Calculated properties

gas-phase abstraction Ru(cod)(CO)3 + OH → Ru(cyclo[CH2CH2CHCHCH2CHCHCH])(CO)3 + H2O, cod: 1,5-cyclooctadiene
functional: ωB97X-D3(BJ)
Hirshfeld charge on the Ru in the first product: 0.29 e
O-H distance (new bond in the second product): 0.96 Å
O-H Mayer bond order (new bond in the second product): 1.00
Hirshfeld charge on the O in the second product: -0.33 e

Ti in place of one Nb atom 1.2 Å below the Si-terminated NbSi2(10-12) surface
functional: rev-vdW-DF2
distance from Ti to the nearest Nb: 3.21 Å

Si, N-Ni pair (N_Si–Ni_i), net spin 1 μB at charge 0 and 0 μB at charge -1
functional: HSE06
remark: such values missed their lab check
relaxation energy (charge 0, from the geometry of charge -1): 0.13 eV
Huang Rhys factor (charge 0, from the geometry of charge -1): 6.3
effective phonon energy (charge 0, along the 0/-1 configuration coordinate): 20 meV
relaxation energy (charge -1, from the geometry of charge 0): 0.14 eV
Huang Rhys factor (charge -1, from the geometry of charge 0): 6.7
effective phonon energy (charge -1, along the 0/-1 configuration coordinate): 21 meV

CoCl2 (bulk) (R-3m), etch reaction CoCl2(s) + 2 H2O(g) → Co(OH)2(g) + 2 HCl(g)
functional: rev-vdW-DF2//r2SCAN+rVV10
remark: only r2SCAN+rVV10 has a lab check's verdict
overall reaction energy per atom removed: 3.40 eV

GaAlSb2 (P-4m2), Mn on Al's site, an ordered alloy
functional: DD-RSH-CAM
remark: spin-orbit coupling matters here, and is left out; may be too deep; less sure for a partly filled d or f shell; this method missed its lab check
transition level above valence band (0/-1): 0.15 eV
transition level below conduction band (0/-1): 1.01 eV

pristine wurtzite ZnO(10-10), reaction Ta(NMe2)5 → Ta(NMe2)4* + NMe2* (dissociative adsorption), 1.34 nm² cell
functional: HSE06-D3(BJ)//r2SCAN+rVV10
remark: not checked against measurements; a structure isn't fully relaxed; charge probably enters the slab's conduction band, so it's sensitive to the k-mesh and method
reaction energy (from the separated reactants to the product, at the best site found): -2.96 eV

homogeneous gas-phase protolytic reaction between Ga(CH3)I2 and HI producing GaI3 and CH4
functional: transition-state theory with Eckart tunneling on PBE0-D3(BJ)//ωB97X-D3(BJ)
remark: the same calculation in ωB97M-V missed its lab check on rates
log10 of the rate constant in cm³ molecule⁻¹ s⁻¹ (100 °C, high-pressure limit): -19.1
log10 of the rate constant in cm³ molecule⁻¹ s⁻¹ (200 °C, high-pressure limit): -18.0
log10 of the rate constant in cm³ molecule⁻¹ s⁻¹ (300 °C, high-pressure limit): -17.3
log10 of the rate constant in cm³ molecule⁻¹ s⁻¹ (400 °C, high-pressure limit): -16.8

the aqueous cleavage of the Si-N bond of SiF3-N(SiH3)2 (a cluster model of silicon nitride) by H3PO4 with H3O⁺, 3 further explicit waters, etchant at 1 mol/L, its parts already together, associative path
functional: r2SCAN-D4/SMD//B3LYP-D4
remark: this method missed its lab check; ωB97M-V's Si-N barriers are far below those from measured etch rates
Gibbs energy barrier at 25 °C (largest rise from the reactants or any minimum reached first): 43.0 kJ/mol
log10 of the Eyring rate per bond in s⁻¹ (25 °C, 1 mol/L of preassociated etchant): 5.3

hafnium zirconium oxide HfZrO4 (Pc), La-Ti pair (LaHf–TiHf), polar orthorhombic phase, Hf and Zr in alternate (001) planes, charge 0, spin 1/2, about C1 symmetry, nucleus: Hf with 7 O at 2.09 to 2.19 Å, 2.13 Å from the atom with the most spin
functional: r2SCAN on HSE06 geometries
remark: hardly checked against measurements for such a metal; a lower, rearranged state exists; the isotropic part lacks core polarization
isotropic ¹⁷⁷Hf hyperfine coupling a: -17.7 MHz
axial ¹⁷⁷Hf hyperfine coupling b (A∥ = a + 2b): -0.48 MHz

metathesis reaction TaH2F3 + BH3 → TaH3F2 + BH2F in the gas phase
functional: PBE0-D3(BJ)//ωB97X-D3(BJ)
remark: not checked against measurements
reaction enthalpy at 298 K: 14.5 kJ/mol

zincblende ZnS, Co in an interstitial position (Co_i)
functional: r2SCAN
distance from the Co atom to its nearest neighbour, S (charge +2): 2.30 Å
distance from the Co atom to its nearest neighbour, S (charge 0): 2.19 Å

zircon-type HfSiO4, Fe at the Hf position (FeHf), charge -1, spin 5/2, about D2d symmetry, nucleus: O with 1 Si at 1.62 Å, 1 Fe at 2.07 Å and 1 Hf at 2.23 Å, 2.07 Å from the atom with the most spin, mean of 4 alike
functional: HSE06
isotropic ¹⁷O hyperfine coupling a: -14.3 MHz
axial ¹⁷O hyperfine coupling b (A∥ = a + 2b): -2.24 MHz
net spin on the atom (in its Voronoi cell): 0.078 electrons
net s spin on the atom (in its PAW sphere): 0.009 electrons
net p spin on the atom (in its PAW sphere): 0.061 electrons

transition state of the gas-phase protolysis InCp + HI → InI + CpH, singlet path
functional: ωB97X-D3(BJ)
magnitude of the imaginary frequency: 883 cm-1
total Hirshfeld charge on the first reactant's atoms: 0.11 e

aqueous cleavage of the Si-H bond of Si(OSiH3)(SiH3)2-H (a cluster model of silicon's native oxide) by acid hydrolysis with H3O⁺, 3 further explicit waters, etchant at 1 mol/L, direct path with no adduct
functional: ωB97M-V/C-PCM//B3LYP-D4
remark: this method missed its lab check; probably too high, as the hydronium must stay beside the bond
Gibbs energy of the reactant complex relative to the separated reactants (25 °C): 48.1 kJ/mol
Gibbs energy of the product complex relative to the separated reactants (25 °C): -20.8 kJ/mol

the gas-phase dissociative ionization e⁻ + HfCl4(NCMe) → HfCl4 + MeCN⁺ + 2 e⁻, NCMe: acetonitrile
functional: CCSD(T)//ωB97X-D3(BJ)
remark: not checked against measurements
thermochemical threshold energy at 0 K: 12.88 eV

hexagonal GeO2, Al-F pair (AlGe–FO), charge +1, spin 1/2, about C1 symmetry, nucleus: O with 1 Al at 1.69 Å and 1 Ge at 1.73 Å, 2.76 Å from the atom with the most spin
functional: r2SCAN on HSE06 geometries
remark: HSE06, which gave the structure, may spread the hole too far
quadrupole coupling eQVzz/h of ¹⁷O: -4.80 MHz
net spin on the atom (in its Voronoi cell): 0.132 electrons